DFT results

When indium interstitial close to the amorphous Al2O3/amorphous InGaZn4O7 interface (4.5 Å into the amorphous Al2O3 from interface 2, bonded to 6 O at charge +3, bonded to 1 Al + 1 O at charge +1) is calculated with DFT-HSE06 (remark: one site in one model; this method missed its lab check), the isotropic In-115 hyperfine coupling of the atom with the most spin (charge state +2) is 12025.5 MHz.

We ran DFT-HSE06 on a near-interface H interstitial at coherently strained In0.5Ga0.5P on GaAs(001) (in GaAs, 0.4 Å from interface 1, +1 charge state attached to 1 P, -1 charge state attached to 1 Ga) (remark: one site in one model; this method missed its lab check) and found that its isotropic In-115 hyperfine coupling of the atom with the most spin (charge state 0) is 2623.0 MHz.